DFT results

an O vacancy near the interface of amorphous Al2O3 on amorphous SiO2 (5.2 Å into the amorphous Al2O3 from interface 1) was studied in DFT (r2SCAN) (remark: one site in one model; a metastable level in HSE06; the glass itself may hold the carrier; includes a wider rearrangement of the stack; the carrier is trapped on other atoms nearby; a lower structure may be missing; the same calculation in HSE06 missed its lab check), where its trap energy E_T − E_V for the +2/+1 transition, with respect to the a-Al2O3 valence band equals 3.92 eV.